* I41/amd Mg2NF(001) with a Pm-3m MgAg(100) overlayer: r2SCAN+rVV10 minimum distance across the interface d_min 2.35 Å, interface dipole potential 1.13 eV